* clean Cu(110) single-crystal surface, ordered monolayer of the phosphonic acid C4H11O3P (R-PO(OH)2 → RPO3H* + ½ H2, R = butyl), 4.46 molecules/nm², 2 per cell: optB88-vdW on rev-vdW-DF2 geometries (remark: not checked against measurements; noisy by about 0.05 eV) Φ<sub>bare</sub> 4.74 eV
* bare Ni(111), ordered monolayer of the alcohol C4H10O (R-OH → RO* + ½ H2, R = butyl), 5.5 molecules per nm², 2 per cell: optB88-vdW on rev-vdW-DF2 geometries (remark: not checked against measurements; noisy by about 0.05 eV) Φ<sub>bare</sub> 5.38 eV
* bare WC(0001), ending in W, ordered monolayer of the carboxylic acid C19H38O2 (R-COOH → RCOO* + ½ H2, R = octadecyl), 4.55 molecules per nm², 1 per cell: optB88-vdW on rev-vdW-DF2 geometries (remark: not checked against measurements; noisy by about 0.05 eV) Φ<sub>bare</sub> 5.07 eV
* clean Ir(111) single-crystal surface, ordered monolayer of the thiol C11H25NS (R-SH → RS* + ½ H2, R = 11-aminoundecyl), 5.24 molecules/nm², 1 per cell: rev-vdW-DF2 (remark: not checked against measurements) Φ<sub>bare</sub> 5.79 eV